crystal  space group  case  functional  result
Ca$_3$SiO  Imma, #74  uniaxial strain ε = -0.5% along [010]  PBEsol  energy relative to the unstrained cell 0.220 meV/atom; uniaxial stress, positive in tension -0.598 GPa
CHN$_5$O$_3$  Cc, #9  uniaxial strain ε = -0.8% along [001]  PET-MAD-S 1.6+D3(BJ) (machine-learned potential)  energy relative to the unstrained cell 0.030 meV/atom; uniaxial stress, positive in tension -0.112 GPa
Ir5CoAl4  P4/mmm  +1% biaxial strain in the (001) plane  PBEsol  energy relative to the unstrained cell 2.540 meV/atom; mean in-plane stress, positive in tension 3.297 GPa
Cr$_2$MnSiSe$_6$  R3, #146  (0001) plane strained biaxially by +2%  MACE-MPA-0 (machine-learned potential)  energy relative to the unstrained cell 5.810 meV/atom; mean in-plane stress, positive in tension 2.225 GPa
ZnTe (zinc telluride)  P6$_4$22, #181  (11$\bar{2}$0) plane strained biaxially by -2.4%  PET-MAD-S 1.6 (machine-learned potential)  energy relative to the unstrained cell 10.17 meV/atom; mean in-plane stress, positive in tension -2.634 GPa
Ga$_2$MgSSe$_3$  P1, #1  uniaxial strain ∥ [001]: +2%, transverse dimensions constant  PET-OMAD-S (machine-learned potential)  energy relative to the unstrained cell 2.145 meV/atom; uniaxial stress, positive in tension 1.380 GPa
Cs2InBiI6  Fm-3m  +3% biaxial strain in the (111) plane, other dimensions held  r2SCAN  energy relative to the unstrained cell 7.069 meV/atom; mean in-plane stress, positive in tension 0.709 GPa
ordered GaSe$_{0.5}$S$_{0.5}$  R3m, #160  (0001)-plane biaxial strain: +2%, cell clamped out of plane  PET-OMat-S+D3(BJ) (machine-learned potential)  energy relative to the unstrained cell 7.042 meV/atom; mean in-plane stress, positive in tension 2.339 GPa